Calculated properties

Compound; Space group; Case; Method; Remark; Result; expt.
Zn6SeSTe4; C222; -; PW91; doubtful: it includes the strain energy of another functional's geometry; excess enthalpy over a mechanical mixture of I-4m2 Zn3STe2 and I-4m2 Zn3SeTe2 -0.478 meV per atom; -
GaAs; P3m1; Mn substituting for Ga, 1 in 18; GGA-PBE; -; "net spin magnetic moment per cell 4 μ_B; largest atomic spin magnetic moment 3.638 μ_B"; -
cubic LiPd2Cu(1 1 0); Fm-3m, cubic; 10.6-Å-thick slab; GGA-PBEsol; -; WF 4.49 eV; -
rhombohedral ScGa2AlO6; R3, rhombohedral; point defect Cd_Ga (site 2 of 2), 1 out of 8; GGA-PBEsol; -; "unit-cell edge length a 5.085 angstrom; length of lattice vector c 13.53 angstrom; average distance from the dopant site to its 6 nearest neighbors 2.208 angstrom; volume change per atom 2.652 %"; -
o-HfO2(1 0 0); Pca2_1, orthorhombic; 10.5-Å-thick slab; GGA-PBE; -; conduction band minimum below the vacuum level 2.88 eV; HfO2 (phase not stated): electron affinity = 2.7 eV
trigonal ordered Si0.5Ge0.25Sn0.25; P3m1, trigonal; point defect Bi_Sn (site 2 of 2), 1 out of 8; PET-OMAD-S (machine-learned potential); -; energy of substitution 0.77 eV; -
distorted 1T-NbTe2(0 1 0); -; 7.2-Å-thick slab; GGA-PBEsol; -; average DOS within approximately ±0.2 eV of the Fermi level 0.577 states/eV per atom; -
orthorhombic WGeSi; Ibam, orthorhombic; -; MACE-MPA-0 (machine-learned potential); -; "G_Hill 163.6 GPa; aggregate Young's modulus Y (VRH) 398.1 GPa; Poisson's ratio (Hill) 0.217; polycrystalline longitudinal sound velocity 6.428 km s⁻¹; speed of sound (shear waves, polycrystal) 3.866 km s⁻¹; elastic Debye temperature θD 523.4 K"; -
monoclinic Y2HfSiO7; Cm, monoclinic; -; GGA-PBEsol; -; formation energy from the elements -3.43 eV per atom; -
GeSb2Te4; -; neutral point defect Te_Ge in a sheet, 28-atom simulation cell; optB86b-vdW; doubtful; ionization potential 4.56 eV; -
YNbO4; P2/c; (001) surface, 7.9 Å film; SevenNet-l3i5 (machine-learned potential); -; surface energy σ 0.78 J/m2; -
tetragonal Sr2HfNbO6; P4/mmm, tetragonal; -; GGA-PBEsol; -; "unit-cell edge length a 4.058 angstrom; length of lattice vector c 8.129 angstrom; density 6.732 g/cm3; mean nearest-neighbour distance 2.188 angstrom; average distance from Hf to its 6 nearest neighbors 2.039 angstrom"; -
chalcopyrite MgSiP2; I-42d, tetragonal; -; GGA-PBE; -; "unit-cell edge length a 5.746 angstrom; length of lattice vector c 10.25 angstrom"; a = 5.718 Å (chalcopyrite, 298 K)
Nb2CN; P-6m2; Sb substituting for Nb, 12.5% Sb; GGA-PBEsol; -; "unit-cell edge length a 3.010 angstrom; length of lattice vector c 5.782 angstrom; average distance from the dopant site to its 6 nearest neighbors 2.434 angstrom; volume change per atom 3.690 %"; -
Mn; Fm-3m; (001) surface, 7.0 Å film; DFT-LDA; doubtful; average DOS within approximately ±0.2 eV of the Fermi level 1.982 states/eV per atom; -
monoclinic InSb2S4Cl; C2/m, monoclinic; freestanding sheet, 1 monolayer; PBE+D3(BJ); -; cleavage energy 0.50 J/m2; -